Computed values

Formula, Space group, Case, Method, Remark, Result
CuFeC₂O₆, "R3̄, No. 148", -, DFT (PBE), doubtful: the cell is unstable against strain in DFT, C11 184.4 GPa; C12 109.8 GPa; C13 59.93 GPa; C33 122.5 GPa; C44 -1.46 GPa
Sr₂GaNbO₆, "P4/mmm, No. 123", -, SevenNet-l3i5 (machine-learned potential), -, Hill shear modulus 86.07 GPa; VRH-averaged elastic modulus E 217.5 GPa; C11 307.8 GPa; C12 92.22 GPa; C13 92.63 GPa; C33 223.0 GPa
SnWO5, Cm, -0.75% biaxial strain in the (001) plane, r2SCAN meta-GGA, doubtful: the cell may not be fully relaxed, calculated energy gap 2.47 eV
CoRuNiSi₆, "P3m1, No. 156", -, MACE-MPA-0 (machine-learned potential), -, E_f -0.39 eV per atom
Al5B2As7, R3m, -, DFT (PBEsol), -, E_f -0.13 eV per atom
Sn₃SeO₆, "P1̄, No. 2", biaxially strained by -1.6% in the (001) plane, rev-vdW-DF2, doubtful, hole effective mass mh* harmonically averaged over directions 1.973 m₀
Ge₃S₂Se, "P3̄m1, No. 164", -, DFT-LDA, -, mean atomic volume 19.4 Å³/atom
Sb₂STe₂, "R3m, No. 160", -, PBE+D3(BJ), without LO-TO splitting, highest phonon wavenumber at q = 0 (without LO–TO splitting) 210 cm⁻¹